Simulation summary

Calculations on triclinic MgH$_{2}$WO$_{5}$ [#2] with PBEsol yield an average volume per atom of 11.8 Å3/atom.
Calculations on monoclinic MgCdZn$_{2}$Sn$_{2}$O$_{8}$ [#6] with PBE yield an average volume per atom of 12.7 Å3/atom.
With PBE+D3(BJ), we obtain for TiSSe [P3m1] an average volume per atom of 19.4 Å3/atom.
Calculations on orthorhombic NbWS$_{3}$Te [#25] with PBE+D3(BJ) yield an average volume per atom of 19.6 Å3/atom.